DFT results

Q: What does rev-vdW-DF2 give for CH3CH(CH3)OH(ads) → CH3CH(CH2)OH(ads) + H(ads) on Rh(111) with 1.3 nm⁻² of preadsorbed hexafluoroacetylacetonate (1.57 nm² cell, hfac: hexafluoroacetylacetonate) (remark: this method missed its lab check on clean surfaces' barriers; the clean surface's cell may differ in width)?
A: The coverage-induced shift of the transition-state energy from its clean-surface value, both relative to the gas phase is -0.60 eV.